First-principles data

Compound; Symmetry; System; Method; Remark; Result
K6MnCl8; Fm-3m; -; PBE; -; net magnetization 0.3 μB/atom
magnesite (MgCO3); -; -; r²SCAN; -; computed direct gap Eg,dir 6.425 eV
delafossite AgScO2; R-3m; -; PBEsol; -; volume per atom 14 Å3/atom
NaBiTi2O6; P4mm; -; PBE; doubtful; reciprocal of the direction-averaged inverse hole effective mass 1.546 m₀
karrooite (MgTi2O5); -; (001) plane strained biaxially by +2%, remaining dimensions unchanged; PBE; -; "total energy per atom referenced to zero strain 11.48 meV/atom; mean in-plane stress σ∥ (positive = tensile) 7.667 GPa"
BaSrRu2O6; Amm2; (010) plane strained biaxially by +1%, remaining dimensions unchanged; rSCAN; -; DOS within ~0.2 eV of EF 0.562 states/eV per atom
CrNb3S6; P6322; (10-10) plane strained biaxially by +1.5%, remaining dimensions unchanged; PBEsol; -; computed electronic band gap 0.0 eV
Bi2RuCoO6; P4/mmm; -; SevenNet-0 (machine-learned potential); -; volume per atom 12 Å3/atom
MoReTe4; P-6m2; -; PBEsol; -; net magnetization 0.0 μB/atom
Si2GeO6; C2; ε = +1% along [010], all other strain components zero; HSE06@PBE; -; computed electronic band gap 6.6 eV
half-Heusler MgNiBi; F-43m; at 1 GPa; r²SCAN; -; lowest Γ-point phonon frequency excluding acoustic modes (imaginary reported as negative) 158.8 cm^-1
TiFePt3Ni3; P-4m2; -; MACE-MPA-0 (machine-learned potential); -; formation enthalpy -0.5 eV atom⁻¹
K2BrI; P4/mmm; -; PBEsol; -; "lowest Γ-point phonon frequency excluding acoustic modes (imaginary reported as negative) 33.60 cm^-1; ⟨ε∞⟩ 2.775"
FeCo2Mn; P4mm; -; SevenNet-0 (machine-learned potential); -; "Hill-averaged shear modulus GH 100.8 GPa; Young's modulus E in the Hill approximation 278.1 GPa; C11 563.3 GPa; C12 257.6 GPa; C13 350.1 GPa; C33 432.3 GPa"
KSbS2; R-3m; -; PBE; -; "C33 65.30 GPa; C44 24.21 GPa; Poisson's ratio (Voigt–Reuss–Hill average) 0.249; polycrystalline longitudinal sound velocity 4.514 km/s; polycrystalline transverse sound velocity 2.610 km/s; Debye temperature from elastic wave velocities 288.8 K"
Ti4Si3Ge; P2/m; under biaxial strain of -1.2% in the (001) plane; PET-OMat-S (machine-learned potential); -; volume per atom 15 Å3/atom